First-principles data

- LuLaIr6B4 (P6/mmm), -3% uniaxial strain along [0001]: PET-OMat-S (machine-learned potential) energy relative to the unstrained cell 5.814 meV/atom, uniaxial stress, positive in tension -4.487 GPa
- HfSSe, 2D slab, in-plane ε_xx = ε_yy = +2.4%: r2SCAN energy relative to the unstrained cell 12.94 meV/atom, mean in-plane stress, positive in tension 2.148 N/m
- cubic BP, uniaxial [111] strain of -0.5%: GFN1-xTB (tight binding) energy relative to the unstrained cell 0.332 meV/atom, uniaxial stress, positive in tension -1.800 GPa
- BaSrTi2O6 (Fm-3m), +1% uniaxial strain along [110]: PET-OMAD-S (machine-learned potential) energy relative to the unstrained cell 1.060 meV/atom, uniaxial stress, positive in tension 2.761 GPa
- MgScPtSi (P6₃mc, No. 186), -4.5% strain along [11̄00], no Poisson relaxation: PET-MAD-S 1.6 (machine-learned potential) energy relative to the unstrained cell 26.46 meV/atom, uniaxial stress, positive in tension -11.34 GPa
- KNbO₃ (Amm2, No. 38), uniaxial [100] strain of -2%: PBE energy relative to the unstrained cell 3.954 meV/atom, uniaxial stress, positive in tension -4.568 GPa
- Na₂SrSnO₄ (P6̄m2, No. 187), uniaxial [0001] strain of +1.6%: PBE energy relative to the unstrained cell 1.320 meV/atom, uniaxial stress, positive in tension 1.709 GPa
- Ba4Ti3O10 (Cmce), -0.75% uniaxial strain along [010]: PBEsol energy relative to the unstrained cell 0.553 meV/atom, uniaxial stress, positive in tension -1.614 GPa